DFT results

In2GaN3 (P3m1) by PET-OMAD-S (machine-learned potential) → formation enthalpy -0.1 eV/atom
Sn3Ge3Si4 (Imm2) by PET-OMat-S (machine-learned potential) → formation enthalpy 0.1 eV/atom
Li12Mn4SO11 (Amm2) by PBEsol (remark: not the ground state) → formation enthalpy -1.8 eV/atom
AuInF4 (Cmmm) by PET-MAD-S 1.6+D3(BJ) (machine-learned potential) → formation enthalpy -1.9 eV/atom
CdSbScS4 (I-4) by PET-OMAD-S (machine-learned potential) → formation enthalpy -0.7 eV/atom
CrTa2VO8 (Cmmm) by PBE+U → formation enthalpy -3.0 eV/atom
Zn4S2SeTe (P3m1) by PET-OMat-S (machine-learned potential) → formation enthalpy -0.7 eV/atom
Co2Cu (P4/mmm) by WC (remark: doubtful: it includes the strain energy of another functional's geometry) → formation enthalpy 0.9 eV/atom